3R-ZrCl2 | HSE06+D3 | energy of formation -1.94 eV/atom; vs lab value: ZrCl2 (phase not stated): formation enthalpy = -120 kcal/mol, or -1.73 eV/atom (single crystal, 298.15 K)
barite-type PbSO4 | BEEF-vdW | energy of formation -1.44 eV/atom; vs lab value: formation enthalpy = -920 kJ/mol (anglesite, 298 K)